amorphous ternary oxide containing indium and zinc in a mole ratio of 1 to 1, In atom (bonded to 6 O at 2.12 to 2.28 Å), sample 4, generated by quenching, no defect introduced by r2SCAN (remark: such values missed their lab check, which had only other elements; a learned potential made the glass) => quadrupole coupling C_Q of ¹¹⁵In 149 MHz, field-gradient asymmetry η 0.56
a-InGaZnO4 (cooling rate 3 K/ps), In atom (bonded to 5 O; 3.40 Å from the defect) at interstitial H (charge -1; as H on metal; nearest metals Zn at 1.6 Å, Ga at 2.0 Å, Zn at 2.2 Å, Zn at 2.8 Å and Ga at 2.9 Å) by HSE06 on r²SCAN geometries (remark: such values missed their lab check, which had only other elements; a learned potential made the glass; usually not the lowest form at this charge) => quadrupole coupling C_Q of ¹¹⁵In -285 MHz
amorphous In-Ga-Zn-O (In:Ga:Zn = 3:1:1), In atom (bonded to 5 O; to 6 O without the defect; 2.59 Å from the defect) at an O vacancy (charge 0; the missing O was bonded to 4 In; nearest metals In at 1.9 Å, In at 2.0 Å, In at 2.6 Å, In at 2.6 Å and In at 3.6 Å) by r2SCAN (remark: such values missed their lab check, which had only other elements; a learned potential made the glass) => quadrupole coupling C_Q of ¹¹⁵In -230 MHz, field-gradient asymmetry η 0.08
amorphous In-Ga-Zn-O (In:Ga:Zn = 2:1:1), In atom (bonded to 4 O; 3.50 Å from the defect) at interstitial H (charge -1; as H on metal; nearest metals In at 1.9 Å, In at 1.9 Å, In at 2.9 Å, Zn at 3.3 Å and Ga at 3.4 Å) by LAK on r²SCAN geometries (remark: such values missed their lab check, which had only other elements; a learned potential made the glass; usually not the lowest form at this charge) => quadrupole coupling C_Q of ¹¹⁵In -309 MHz